Computed values

Mg4NbSO4 (I4/m) by PBEsol -> C33 312.2 GPa, C44 65.91 GPa, frequency of the highest optical mode at Γ in the computed cell 577.2 cm⁻¹, energy of mixing ΔE$_{mix}$ (reference states: Mg$_{4}$NbO$_{5}$ and Mg$_{4}$NbS$_{5}$, both in space group I4/m) 104.4 meV per atom, Poisson's ratio ν$_{H}$ in the Hill approximation 0.273, v$_{L}$ (polycrystal) 7.466 km s⁻¹
cadmium diarsenide (I4$_{1}$22) by r²SCAN -> C33 92.01 GPa, C44 33.25 GPa, Poisson's ratio ν$_{H}$ in the Hill approximation 0.289
NbMoS$_{3}$Se (P3m1) by rVV10 -> C33 59.75 GPa, C44 8.71 GPa, Poisson's ratio ν$_{H}$ in the Hill approximation 0.284
aluminum orthoarsenate (I$\bar{4}$) by PBEsol -> C33 46.13 GPa, C44 16.04 GPa, Poisson's ratio ν$_{H}$ in the Hill approximation 0.179, v$_{L}$ (polycrystal) 4.034 km s⁻¹, isotropic aggregate V$_{S}$ 2.522 km s⁻¹, Debye characteristic temperature from elastic data 324.7 K
CsKPdC$_{2}$ (P3m1) by PBEsol -> C33 241.5 GPa, C44 4.34 GPa, Poisson's ratio ν$_{H}$ in the Hill approximation 0.332
MoPt$_{3}$Cu$_{2}$ (P4/mmm) by PBEsol -> C33 298.6 GPa, C44 131.3 GPa, direction-averaged Drude plasma frequency 5.577 eV, ħω_p,ab 6.075 eV, ħω_p,c 4.418 eV, direction-averaged resistivity scaling figure of merit (ρ$_{0λ}$) 8.937 10⁻¹⁶ Ω m²
NbSi$_{2}$C$_{3}$ (P6$_{3}$mc) by PBEsol -> C33 453.3 GPa, C44 43.60 GPa, Poisson's ratio ν$_{H}$ in the Hill approximation 0.309, v$_{L}$ (polycrystal) 8.610 km s⁻¹, isotropic aggregate V$_{S}$ 4.526 km s⁻¹, Debye characteristic temperature from elastic data 667.1 K
YCoAl5 (P4/mmm) by PBEsol -> C33 213.1 GPa, C44 70.23 GPa, Poisson's ratio ν$_{H}$ in the Hill approximation 0.198, v$_{L}$ (polycrystal) 7.085 km s⁻¹, isotropic aggregate V$_{S}$ 4.347 km s⁻¹, Debye characteristic temperature from elastic data 557.1 K